DFT results

At the r2SCAN+rVV10 level, RhHfLa (space group P4/nmm) shows a calculated density of 9.71 g/cm^3, an energy above the lowest-energy combination of other phases of 6 meV per atom, a cohesion energy of 6.20 eV atom⁻¹ and a density of states at the Fermi level of 0.97 per eV per atom.
According to r²SCAN, AgMoO6As (space group P2_12_12_1) has a V/N of 13.7 Å3/atom.
At the r²SCAN level, TmAgTe2 (space group P-421m) (remark: 4f moments left out) shows a total magnetic moment per atom of 0.00 μ_B/atom.
According to HSE06+D3, Sn2CaO3 (space group Pnma) has a calculated smallest direct gap of 2.07 eV, a calculated E_gap with SO coupling of 1.97 eV, a calculated density of 5.25 g/cm^3 and an energy above the lowest-energy combination of other phases of 140 meV per atom.
According to r²SCAN, a SnAu2Ag3(111) slab (space group Fddd) has a vacuum work function of 4.43 eV.
At the TASK level, Be2ZnTe3 (space group Cc) shows a TASK-calculated energy separation between the lowest direct gap and the fundamental gap of 0.37 eV.
According to r²SCAN, SnIrCa (space group Pnma) has a V/N of 21.7 Å3/atom.
At the r2SCAN+U level, beta-nickelous oxalate shows a Λ50 (r2SCAN+U phonon BTE, 300 K) of 22.1 nm and a four-phonon contribution to the total scattering rate of heat-carrying phonons at room temperature (BTE, r2SCAN+U) of 11.2 %.